First-principles data

gas-phase reaction Al(CH3CH(CH2)CH3)2I → Al(CH3CH(CH2)CH3)I + CH3CH(CH2)CH3 / RPBE//PBE0-D3(BJ) (remark: not checked against measurements) / reaction enthalpy ΔrH at T = 298 K 263.7 kJ mol⁻¹
amorphous InGaZnO4, O atom (bonded to 2 In, 1 Ga and 1 Zn; 2.77 Å from the defect) at an O vacancy holding one H (charge -1; as H on metal; the missing O was bonded to 1 In, 1 Ga and 1 Zn; nearest metals In at 1.6 Å, Ga at 1.7 Å, Zn at 2.5 Å, Zn at 2.7 Å and Ga at 3.7 Å) / r2SCAN (remark: such values missed their lab check; a learned potential made the glass; metals trap two of the electrons, and in HSE06 such forms are almost never as stable as charge +1) / ¹⁷O quadrupole coupling constant (C_Q) -3.08 MHz / quadrupolar asymmetry parameter ηQ 0.26
amorphous HfO2 with 6.7×10¹⁴ OH/cm², reaction O-H* + HfI4 → O-HfI3* + HI at a full inhibitor layer of acetylacetone (enol) (bound by Hacac + OH* → C5H7O2* + H2O; 3.3 per nm²), 1.19 nm² supercell / HSE06-D3(BJ)//r2SCAN+rVV10 (remark: not checked against measurements; a surface atom is drawn up, over an unknown barrier; one patch of a glass that a learned potential made) / ΔE, separated reactants → adsorbed products -0.41 eV / ΔEr for non-interacting reactants going to non-interacting products 0.06 eV
reaction Rh(CH2CHCH2)(CO)2(a) → Rh(CH2CHCH)(CO)2(a) + H(a) on RhSi(011) in the MnP structure with Si termination (axes b < a < c) / harmonic transition-state theory on optB88-vdW//rev-vdW-DF2 (remark: the same calculation in rev-vdW-DF2 missed its lab check on barriers; a lower path, on which other bonds change too, may exist) / log10(kf/s⁻¹) at 200 °C 0.8 / log10(kf/s⁻¹) at 300 °C 3.1 / log10(kf/s⁻¹) at 400 °C 4.7 / log10(k_rev/s⁻¹) at 300 °C, per site at unit coverages 1.8 / log10 of the reaction probability per gas-surface collision at 300 °C 0.0
reaction CCHCHCCCHO* + O* → CCHCHCCCO* + OH* on the Ir(211) surface / rev-vdW-DF2 / C-H bond length in the transition state (breaking bond) 1.42 Å / H-O bond length in the transition state (forming bond) 1.20 Å / magnitude of the imaginary vibrational wavenumber at the saddle point, slab kept rigid 1389 cm^-1 / net Bader charge on the adsorbate in the activated complex -1.43 e / zero-point vibrational energy correction to the forward reaction barrier -0.15 eV
the Ta-terminated rock-salt TaN(111) / bcc Mo(110) junction, listed from the bottom up, matched at 5:6 surface cells, strained by up to 0.7%, each crystal's close-packed rows turned from the last one's by 19° / PBEsol (remark: the same calculation in r2SCAN missed its lab check; an idealized interface) / work of adhesion of Mo on TaN 5.38 J/m²
an isolated pair of neutral Li and Ir atoms, lowest electronic state found, classical scattering by the repulsive part of the potential, by centre-of-mass energy / scalar-relativistic MP2 (remark: not checked against measurements) / σm at 100 eV 2.03 Å² / σm at 300 eV 1.13 Å² / σm at 1000 eV 0.525 Å² / σm at 3000 eV 0.224 Å²
the reaction AlCl4* → AlCl3* + Cl* on Al-terminated θ-CuAl2(001) / optB88-vdW//rev-vdW-DF2 (remark: the same calculation in rev-vdW-DF2 missed its lab check) / reaction barrier measured from the adsorbed reactant 0.22 eV
clean W(110), surface W atom (bonded to 2 H and 10 W, and to C of the adsorbate; level with the adsorbate-free surface's top heavy atom) beside reacted Hf(NMe2)4 (split into C8H23HfN4 (on W) and H (on W)), 0.88 nm⁻² coverage / r2SCAN ΔSCF on r2SCAN+rVV10 geometries (remark: its lab check passed, but had no case like this; other products may be lower) / binding energy of the W 4f7/2 photoemission line (zero at the Fermi level, calibrated using one measured line) 31.31 eV / W 4f7/2 core-level shift with respect to the substrate line -0.08 eV / W 4f7/2 initial-state shift vs. the substrate line 0.05 eV / final-state term of ΔEB(W 4f7/2) relative to the substrate peak -0.13 eV
diamond cubic Si, Cl(i) center, charge state +1 / PBEsol (remark: from a small supercell, whose images affect the defect strongly; rough, as an atom is too loosely held to be harmonic) / Cl–Si bond-stretching force constant (2 nearest Si neighbours) 7.8 eV/Å² / Cl–Si bond-stretching force constant k (3rd–4th closest Si atoms) 2.2 eV/Å²
Ta in No. 229, freestanding 1.81 nm (111) film, 19 ML, T = 300 K, I ∥ [10-1], atomic-sphere projection / r2SCAN (remark: magnetic here, unlike the bulk, perhaps spuriously; functionals differ widely on its moments) / proportion of the total ballistic conductance G_bal in atomic plane 1, counting from the top 4.5 % / proportion of the total ballistic conductance G_bal in atomic plane 2, counting from the top 4.1 % / proportion of the total ballistic conductance G_bal in atomic plane 3, counting from the top 3.4 % / proportion of the total ballistic conductance G_bal in atomic plane 4, counting from the top 5.0 % / proportion of the total ballistic conductance G_bal in atomic plane 5, counting from the top 5.0 % / proportion of the total ballistic conductance G_bal in atomic plane 6, counting from the top 5.4 %
the reaction AlHF2* → AlF2* + H* on Al/Ni-terminated NiAl(110) / r2SCAN+rVV10//rev-vdW-DF2 (remark: this method puts whole depositions too far uphill) / energy change of the surface reaction, each species adsorbed on its own -0.13 eV